Computed values

Within r2SCAN+rVV10, an O vacancy near the interface of SiO2 on Si0.75Ge0.25(001) strained to Si (0.9 Å into the Si0.75Ge0.25 from interface 1, total charge 0, reaction: Si-Si + H2O → Si-OH + H-Si) (remark: one path at one site in one model; not checked against measurements) is found to have an energy of the initial state relative to the neutral site alone and H2O in the gas of -0.44 eV, an energy of the transition state relative to the neutral site alone and H2O in the gas of 0.52 eV and an energy of the final state relative to the neutral site alone and H2O in the gas of -1.08 eV.
An O atom (bonded to 2 In and 1 Zn; 3.03 Å from the defect) at an O vacancy holding one H (charge +1; as H on metal; the missing O was bonded to 1 In, 1 Ga and 1 Zn; nearest metals In at 1.9 Å, Ga at 2.3 Å, Zn at 2.4 Å, In at 2.8 Å and In at 3.4 Å) in a-InGaZnO₄ was studied in r²SCAN (remark: such values missed their lab check; a learned potential made the glass), where its quadrupole coupling C_Q of ¹⁷O equals 5.19 MHz and its field-gradient asymmetry η equals 0.52.